| formula | system | method | remark | ΔrE for separately adsorbed species [eV] |
|---|---|---|---|---|
| reaction Mo(PhEt)2* → Mo(cyclo[C(CHCH3)CHCHCHCHCH])(PhEt)* + H* on Mo(110) precovered with 4.6 CN per nm² | 1.75 nm² cell, PhEt: ethylbenzene | r2SCAN+rVV10//rev-vdW-DF2 | this method puts whole depositions too far uphill | -0.62 |